Simulation summary

[DFT (r2SCAN)] fluorine at the Σ9 (114)[1-10] symmetric tilt grain boundary in fcc copper, substituting for Cu 0.6 Å from the boundary plane, one solute atom per 1.08 nm² (remark: this method missed its lab check): energy of the segregated solute minus that of the solute on a substitutional site in bulk Cu = -0.48 eV